Simulation summary

1. Ba2ZrTiO6 (P4mm): DFT (PBEsol) energy relative to the Fm-3m phase 1.18 meV per atom
2. fluorite-type Al2Cu (Fm-3m), started as I4/mmm: EAM (force field) energy relative to the Fm-3m phase 0.00 meV per atom
3. barium aluminum tantalate (Fm-3m, no. 225), started as C2/m: DFT (PBEsol) energy relative to the Fm-3m phase 0.01 meV per atom, Poisson's ratio (Voigt–Reuss–Hill average) 0.252, longitudinal wave velocity of the polycrystalline aggregate 6.406 km s⁻¹, transverse sound velocity vt of the polycrystalline aggregate 3.690 km s⁻¹, Debye temperature from elastic constants 525.6 K
4. zirconium(IV) sulfide (P21/c, no. 14): DFT-LDA energy relative to the Fm-3m phase -230.8 meV per atom
5. rhombohedral double perovskite Ba2BiO6Sb: PW91 (remark: doubtful: it includes the strain energy of another functional's geometry) energy relative to the Fm-3m phase -11.12 meV per atom
6. Ni2In-type rubidium sulphide (P63/mmc, no. 194): DFT (PBE) (remark: doubtful: it includes the strain energy of another functional's geometry) energy relative to the Fm-3m phase 90.80 meV per atom
7. Pb3Zn (P63/mmc, no. 194): DFT (PBEsol) (remark: doubtful: it includes the strain energy of another functional's geometry) energy relative to the Fm-3m phase -3.12 meV per atom
8. cuprous telluride (I41/amd, no. 141): revPBE+D3 (remark: doubtful: it includes the strain energy of another functional's geometry) energy relative to the Fm-3m phase -116.1 meV per atom
9. BaO6SrZr2 (Cmmm, no. 65): DFT (r2SCAN) (remark: doubtful: it includes the strain energy of another functional's geometry) energy relative to the Fm-3m phase -6.08 meV per atom